We ran r2SCAN meta-GGA on the neutral point defect Va$_{P}$ in SrLa$_{2}$P$_{2}$N$_{6}$ (#2) (simulation box of 33 atoms) and found that its total magnetization of the cell is 1 μ_B and its maximum site-projected spin moment is 0.190 μ_B.

When the (100) surface of Mo-Ir-Co compound MoIr$_{2}$Co (#139) (slab thickness = 7.6 Å) is calculated with r2SCAN meta-GGA, the workfunction is 5.0 eV.

When the point defect Ge$_{In}$ in ordered Sc$_{0.75}$In$_{0.25}$N (#139) (1-in-4 replacement) is calculated with GGA-PBEsol (remark: doubtful), the substitutional energy is 0.5 eV.

We ran r2SCAN meta-GGA on the neutral point defect Va$_{Al}$ (site 1 of 2) in scandium indium aluminum nitride (ScInAl$_{2}$N$_{4}$) (#25) (simulation box of 32 atoms) and found that its calculated width of the largest electronic gap close to E$_{F}$ is 1.772 eV and its calculated energy gap between occupied and unoccupied states is 0.000 eV.

When the point defect Al$_{Si}$ in Ag$_{2}$ZnSiTe$_{4}$ (#121) (1-in-5 replacement) is calculated with MACE-MPA-0 (machine-learned potential), the substitutional energy is -1.1 eV.

We ran r2SCAN meta-GGA on the (010) surface of barium indium bismuth phosphide (Ba$_{2}$In$_{2}$Bi$_{2}$P) (#12) (slab thickness = 6.5 Å) and found that its workfunction is 3.7 eV.

When the point defect P$_{Bi}$ in Ba-Zn-Bi compound BaZn$_{2}$Bi$_{2}$ (#139) (10% P-doped) is calculated with r2SCAN meta-GGA, the length of lattice vector a is 5.053 Å, the c is 10.80 Å, the mean dopant–neighbour distance over the 4 closest atoms is 2.531 Å and the ΔV/V (per-atom volumes) is -2.838 %.

When Ba$_{2}$AgB$_{2}$S$_{6}$ (#12) is calculated with r2SCAN+D3(BJ), the volume is 23 Å3/atom.

When the point defect Sn$_{S}$ in germanium disulfide (GeS$_{2}$) (#137) (1-in-16 replacement) is calculated with HSE06+D3(BJ), the calculated width of the largest electronic gap close to E$_{F}$ is 1.302 eV and the calculated energy gap between occupied and unoccupied states is 1.302 eV. As measured, undoped GeS2 (phase not stated) has a band gap of 3.4 eV.

When the neutral point defect Va$_{Ge}$ (4-fold site) in calcium zinc aluminum germanide (Ca$_{2}$Zn$_{4}$AlGe$_{3}$) (#115) (40-atom simulation cell, with respect to the elemental phases) is calculated with HSE06 hybrid DFT (remark: doubtful: it includes the strain energy of another functional's geometry), the E$_{f}$ is 1.2 eV.

We ran HSE03 on ordered ScAs$_{0.25}$Sb$_{0.75}$ (#65) and found that its DOS near E$_{F}$ (about ±0.4 eV) is 0.136 states/eV per atom.

When the Eu-In compound EuIn$_{4}$ (#12) is calculated with HSE06 hybrid DFT, the calculated bandgap is 0.0 eV.

When Cl substituting for S (site 4 of 5) in Sn4S5Te3 (P3m1) (1 in 15) is calculated with mBEEF, the DOS near E$_{F}$ (about ±0.4 eV) is 0.363 states/eV per atom.

We ran r2SCAN+SOC on the neutral point defect Sn$_{Ca}$ in Ca-La-In-Sn compound CaLaInSn (#216) (simulation box of 32 atoms) and found that its DOS near E$_{F}$ (about ±0.4 eV) is 0.591 states/eV per atom.

We ran DFT-LDA on the (110) surface of gold copper germanide (Au$_{2}$Cu$_{8}$Ge) (#12) (slab thickness = 9.6 Å) (remark: doubtful: it includes the strain energy of another functional's geometry) and found that its specific surface energy is 1.6 J/m².

We ran HLE16 on rubidium plutonium chloride (Rb$_{2}$PuCl$_{6}$) (#164) and found that its magnetic moment is 0.4 μB per atom.